The reaction BCl3(g) → BCl2* + Cl* (dissociative adsorption; BCl2 goes to the Si rest atom and Cl to the Si adatom) at an adatom and the nearest rest atom (bare Si and bare Si) on clean Si(111)-2×2 with adatoms (1.54 nm² cell) was studied in transition-state theory on rev-vdW-DF2//r²SCAN+rVV10 (remark: r2SCAN+rVV10 missed its lab check on barriers), where its log10 of the rate constant of crossing the barrier in s⁻¹ (from the adsorbed state, 400 °C) equals 11.0, its log10 of the rate constant of crossing the barrier in s⁻¹ (from the adsorbed state, 600 °C) equals 11.4, its log10 of the rate constant of crossing the barrier in s⁻¹ (from the adsorbed state, 800 °C) equals 11.6 and its log10 of the rate constant of crossing the barrier in s⁻¹ (from the adsorbed state, 1000 °C) equals 11.8.
Within transition-state theory on r²SCAN+rVV10, the reaction O-H* + VO(OiPr)3 → O-VO(OiPr)2* + iPrOH (first ligand exchange) on α-cristobalite SiO2(101) surface with a single-silanol density of 4.9 nm⁻² (slab model with a 1.63 nm² lateral cell) (remark: this method missed its lab check on barriers) is found to have a log10 of the rate constant of crossing the barrier in s⁻¹ (from the adsorbed state, 100 °C) of 3.0, a log10 of the rate constant of crossing the barrier in s⁻¹ (from the adsorbed state, 200 °C) of 4.9, a log10 of the rate constant of crossing the barrier in s⁻¹ (from the adsorbed state, 300 °C) of 6.1 and a log10 of the rate constant of crossing the barrier in s⁻¹ (from the adsorbed state, 400 °C) of 7.0.
The reaction BH* → B* + H* (decomposition of an adsorbed fragment; the group's H moves to a surface Ge atom that is bonded to its site) bridging neighbouring atoms of two dimers in one row (Si and Si) on otherwise clean Si0.5Ge0.5(001)(2×1) of an unrelaxed epilayer lattice-locked to silicon, −2.0% biaxial strain (slab model with a 2.36 nm² lateral cell) was studied in transition-state theory on HSE06-D3(BJ)//r²SCAN+rVV10 (remark: r2SCAN+rVV10 missed its lab check on barriers; one random arrangement of the alloy; the reference surface relaxed to a lower form; the surface rearranged as it relaxed), where its log10 of the rate constant of crossing the barrier in s⁻¹ (400 °C) equals -2.3, its log10 of the rate constant of crossing the barrier in s⁻¹ (600 °C) equals 1.3, its log10 of the rate constant of crossing the barrier in s⁻¹ (800 °C) equals 3.6 and its log10 of the rate constant of crossing the barrier in s⁻¹ (1000 °C) equals 5.2.